Computed values

According to r2SCAN molecular dynamics, one impact of a neutral 25 eV Ar atom on clean (100) surface of MgO (incident along the normal, aimed at a point 0.1 Å from the highest Mg atom, on a line that passes 0.10 Å from Mg at the top and 0.09 Å from O 2.1 Å below the top, slab at 0 K, depths below the host's highest atom, negative above it) (remark: one trajectory, not a mean) has an instantaneous depth of the bombarding particle 61.1 fs into the trajectory of -1.11 Å, an instantaneous depth of the bombarding particle 83.2 fs into the trajectory of -1.70 Å, an instantaneous depth of the bombarding particle 100.2 fs into the trajectory of -2.37 Å, an instantaneous depth of the bombarding particle 115.2 fs into the trajectory of -3.00 Å, an instantaneous depth of the bombarding particle 130.1 fs into the trajectory of -3.63 Å and an instantaneous depth of the bombarding particle 145.1 fs into the trajectory of -4.26 Å.